RPBE gives fluorite-type NiSi₂ (111) (12.4-Å-thick slab) a work function of 4.40 eV. In experiments on NiSi2 (Fm-3m), the work function is 5.03 eV.